Cu3AsS4 [I-42m], temperature: 300, mass of: As, mass: 10.8 | Boltzmann equation in r²SCAN+rVV10, with As's mass set to 10.8 (remark: without scattering by electrons) | κl,avg (300 K, BTE, r2SCAN, mass of one element modified): 5.68 W/(m·K) | phonon thermal conductivity κph in the highest-κ direction at 300 K, from the Boltzmann equation with r2SCAN and a modified mass for one element: 5.92 W/(m·K) | lattice thermal conductivity along the least conductive direction at 300 K (BTE, r2SCAN, one element's atomic mass modified): 5.19 W/(m·K) | κ_lat anisotropy ratio (max/min) at 300 K from the r2SCAN phonon BTE with mass substitution on a single element: 1.14 | isotopically pure average lattice thermal conductivity at 300 K (r2SCAN, BTE, one element's mass changed): 5.70 W/(m·K) | lattice thermal conductivity along the a axis at 300 K from the Boltzmann transport equation in r2SCAN with the atomic mass of one element changed: 5.92 W/(m·K)
MnFeAl4 [P4/mmm] | r²SCAN+rVV10 | volume per atom: 13.2 Å³ per atom
Mn₂Co₄NiSiB₂ [P4/mbm] | DFT (r2SCAN) | ρ: 7.59 g cm⁻³ | formation energy with respect to competing phases: 7 meV atom⁻¹ | cohesive energy (E_coh): 5.06 eV/atom | total density of states (TDOS) at EF: 0.25 per eV per atom
NaMgBO₃ [Pmmn], spin-unpolarized | DFT (r2SCAN) | ρ: 2.74 g cm⁻³ | cohesive energy (E_coh): 5.46 eV/atom
LaPoF [P6₃/mmc], (101̄2) facet | DFT (r2SCAN) | γ_surf: 0.57 J m⁻²
MgAg₅ [Cmmm], (010) facet | DFT (r2SCAN) | γ_surf: 1.01 J m⁻²
MgCdGe₂As₄ [I4̄] | hybrid DFT (HSE06) | calculated Eg: 1.11 eV
Ca₃Nb₄O₁₂F₂ [R3̄m] | DFT (r2SCAN) | shear modulus μ: 90 GPa | elastic modulus (E): 221 GPa